First-principles data

Calculations on Ti$_{2}$NbO$_{6}$ (titanium niobium oxide) [#162] (compare: mixture) with LDA against the same mixture relaxed again yield an energy above the competing phase assemblage in the local-density approximation of 36 meV per atom.

With derived from a search for surface states (r²SCAN+rVV10), we obtain for ordered Cd$_{0.2}$Zn$_{0.8}$Se [#160] (remark: may differ on a face or cut of like energy) a semi-local surface gap normalised to the bulk value, E$_{g}$,surf/E$_{g}$,bulk of 100 %.

With HSE06, we obtain for Mg4SiS6 [Cc] a calculated E$_{g}$^dir of 3.82 eV, a density of 2.22 g/cm3 and an energy above the lowest-energy combination of other phases of 38 meV per atom.

Calculations on pyrochlore Y2Ge2O7 [Fd-3m] with an optimally tuned hybrid (PBE-based) yield a tuned percentage of short-range HF exchange of 26.3 % and a spread Ω of the Wannier function used in the optimal tuning of 1.01 Å².